Calculated properties

With HSE06 hybrid DFT, we obtain for F₆TiY [Fm3̄m, cubic] (under biaxial strain of -0.5% in the (110) plane) a largest spin moment on one atom of 0.905 μB.
With DFT (PBEsol), we obtain for Ge₂In₂TiV₃ [P3m1, trigonal] a volume of 17.3 Å³ per atom.